PBEsol ΔSCF on r²SCAN+rVV10 geometries run on surface-hydroxylated m-ZrO2(-111) (4.5 OH_br/nm²), C atom (bonded to H, N and 2 C; C-N 1.47 Å, C-C 1.54 Å) of intact adsorbed SiH3(NiPr2), coverage 0.75 × 10¹⁴ cm⁻² (remark: not checked against measurements; a bond of the surface opens) finished: core-level C 1s binding-energy shift (relative to C bonded to H, N and 2 C in gaseous SiH3(NiPr2), 1.47, 1.53 and 1.53 Å from its heavy neighbours) = -1.39 eV